When heavily doped ZnSe (F-43m) with 1.56% substitution of Se by I ([I] = 3.4×10²⁰ cm⁻³) (periodic array of neutral dopants, at the undoped r2SCAN lattice) is calculated with DFT-r2SCAN (remark: not checked against measurements), the direction-averaged linear strain of the lattice at zero stress is 0.315 %, the fractional lattice constant change divided by dopant number density is 9.16 Å3 and the calculated ΔE_g from dopant-induced strain only is -0.041 eV.